DFT results

Formula & Symmetry & System & Functional & Result \\
\hline
trigonal BaOsFeO6 & P312 & neutral iron interstitial (Fe_i), 27 atoms per supercell & HSE06 hybrid DFT & density of states within about 0.4 eV of the Fermi level 0.156 states/eV per atom; spin polarisation near the Fermi level -96.77 %; net spin moment of the cell 16 μB; largest spin moment on one atom 4.053 μB \\
Pd5In2Ge & Pbam & - & v2-sregTM & density of states within about 0.4 eV of the Fermi level 0.362 states/eV per atom \\
hexagonal yttrium disilicide & - & arsenic-on-silicon substitution (AsSi), dopant: As, 4.17% & LAK & density of states within about 0.4 eV of the Fermi level 0.482 states/eV per atom \\
orthorhombic TiIrGe & Pnma & - & r2SCAN+D3(BJ) & density of states within about 0.4 eV of the Fermi level 0.642 states/eV per atom \\
hexagonal Sc7P3 & P63mc & neutral phosphorus vacancy (VP), 40 atoms per supercell & WC & density of states within about 0.4 eV of the Fermi level 1.090 states/eV per atom \\
tetragonal VNi14Ge & P4/mmm & neutral oxygen interstitial (O_i), 32 atoms per supercell & BLYP & density of states within about 0.4 eV of the Fermi level 1.339 states/eV per atom; spin polarisation near the Fermi level -33.09 %; net spin moment of the cell 7.606 μB; largest spin moment on one atom 0.501 μB \\
trigonal Ta3Cr8Ga & P3m1 & - & r2SCAN meta-GGA & density of states within about 0.4 eV of the Fermi level 0.711 states/eV per atom \\
tetragonal Ti5Te4 & I4/m & - & DFT-LDA & density of states within about 0.4 eV of the Fermi level 0.920 states/eV per atom \\